First-principles data

rubidium aluminum arsenide (Rb3Al2As3) (space group P2_1/m) was studied in HSE06, where its computed band gap equals 2.06 eV.

Within r2SCAN, sodium chromium titanium sulfide (Na2Cr2TiS6) (space group C2/m) is found to have a Neel temperature of 34 K, a mean field temperature of 87 K, a Curie Weiss temperature of 14 K, a magnon bandwidth of 21 meV and a fastest magnon speed of 4.4 km/s.

Cs2SbF8 (space group C2/m) was studied in HSE06, where its computed band gap equals 4.38 eV.

Within r2SCAN, Ba3CaPd8 (space group R3m) is found to have a field gradient Vzz (Ca) of -0.27 ×10²¹ V/m², a field gradient's asymmetry (Ca) of 0.00, a quadrupole coupling size (Ca) of 0.268 MHz and a highest NQR line (Ca) of 0.057 MHz.

Within r²SCAN+rVV10 shifted to the HSE06 gap, C10H24Cl2GeP2 (space group C2/c) is found to have a refractive index at 589 nm (along b) of 1.79, a refractive index at 589 nm (at 32° from a) of 1.82 and a refractive index at 589 nm (at 56° from c) of 1.87.

HgLiAsCl6 (space group C2) was studied in HSE06, where its computed least direct gap equals 3.45 eV, its computed band gap with spin-orbit coupling equals 3.31 eV and its computed least direct gap with spin-orbit coupling equals 3.42 eV.

Within r²SCAN+U+rVV10, cesium rubidium cobalt chloride (CsRbCo2Cl8) (space group P-1) is found to have an electron mass (at 4° from [10−1]) of 24 m_e.

Hf3Co intermetallic (space group Imm2) was studied in r2SCAN, where its magnetic moment equals 0.17 μB per atom.

Within r2SCAN, SrLaInO4 (space group Pca21) is found to have a distance to the next valence band of 0.00 eV.

Within r²SCAN+U+rVV10, TlIn2CrCl6 (space group P21/c) is found to have a nearest neighbours (Cr–Cl) of 2.36 Å, a nearest neighbours (In–Cl) of 2.96 Å and a nearest neighbours (Tl–Cl) of 3.11 Å.

Within r2SCAN, calcium magnesium gold germanide (Ca2MgAu3Ge4) (space group P-4m2) is found to have a wavelength (dip in reflectance) of 470 nm and a reflectance (dip in reflectance) of 43 %.

NaTl2IrF6 (space group Fm-3m) was studied in r2SCAN, where its electron density of states mass equals 1.2 m_e, its effective density of conduction states at 300 K equals 3.4e+19 per cm³, its distance to the next conduction band equals 0.99 eV, its hole mass equals 11 m_e, its hole density of states mass equals 33 m_e and its effective density of valence states at 300 K equals 4.7e+21 per cm³.

Within r2SCAN, Mo2CrIr5 intermetallic (space group Amm2) is found to have a states at Fermi level with spin-orbit coupling of 0.63 per eV per atom.

Within r2SCAN, NaTbS2 (space group R-3m) is found to have an elastic constant (C11) of 115 GPa, an elastic constant (C12) of 29.3 GPa, an elastic constant (C13) of 24.3 GPa, an elastic constant (C33) of 70.3 GPa, an elastic constant (C44) of 27.2 GPa and an elastic constant (C14) of 4.3 GPa.

nickel ruthenium sulfide (Ni2RuS4) (space group Imma) was studied in r2SCAN, where its electrons per atom (filled shells, Ni 3d) equals 8.6, its band centre from the Fermi level (filled shells, Ni 3d) equals -2.45 eV, its electrons per atom (filled shells, Ru 4d) equals 6.8, its band centre from the Fermi level (filled shells, Ru 4d) equals -2.86 eV, its electrons per atom (filled shells, S 3p) equals 4.5 and its band centre from the Fermi level (filled shells, S 3p) equals -4.47 eV.

Within r2SCAN, Rh2Pd2Pt intermetallic (space group Cmcm) is found to have a bulk modulus of 233 GPa.

Within r2SCAN, PbPuB2O6 (space group R-3) is found to have a sizes of spin moments (with spin-orbit coupling, Pu) of 3.43 μB and a net spin moment (with spin-orbit coupling) of 3.84 μB per formula unit.

Mg4IrZn intermetallic (space group I4/mcm) was studied in r2SCAN, where its width of hyperbolic range equals 0.00 eV and its mean interband ε2 from 800 to 2500 nm equals 27.

La2PtZn2 intermetallic (space group C2/m) was studied in r2SCAN, where its unscreened plasma energy of free electrons equals 3.28 eV, its least unscreened plasma energy over polarisations equals 2.67 eV, its lowest plasmon equals 12.16 eV, its plasmonic quality −ε1/ε2 at 633 nm equals 0.87, its sunlight absorbed by an opaque piece equals 36 % and its daylight through a 10 nm film equals 39 %.

Within r2SCAN, post-aragonite strontium carbonate (space group Pmmn) is found to have a formation energy of -2.37 eV per atom. Measurements on SrCO3 (strontianite, Pnma) find a formation enthalpy of -1218 kJ/mol (298 K).

Within r²SCAN+U, MnSO4 (space group Pmn21) is found to have a field gradient Vzz (Mn) of 3.91 ×10²¹ V/m², a field gradient's asymmetry (Mn) of 0.53, a quadrupole coupling size (Mn) of 31.2 MHz, a highest NQR line (Mn) of 8.91 MHz, a field gradient Vzz (S) of -2.02 ×10²¹ V/m² and a field gradient's asymmetry (S) of 0.03.

ScMo5 intermetallic (space group Cmmm) was studied in r2SCAN, where its volume equals 16.2 Å³ per atom.

Within r2SCAN, ZrTi5 intermetallic (space group C2/c) is found to have a site moments (Zr) of 0.10 μB.

AlSiAsS (space group P3m1) was studied in r²SCAN+rVV10, where its elastic constant (C11) equals 135 GPa, its elastic constant (C12) equals 31.0 GPa, its elastic constant (C13) equals 10.8 GPa, its elastic constant (C33) equals 27.9 GPa, its elastic constant (C44) equals 7.2 GPa and its elastic constant (C14) equals -4.4 GPa.